Simulation summary

Within DFT-PBEsol, KZr$_5$Se$_6$ [P$\bar{6}$m2] is found to have a B$_0$ of 94 GPa.
Within DFT (r2SCAN), B$_2$AsP [P3m1] is found to have a calculated VBM–CBM gap of 1.20 eV.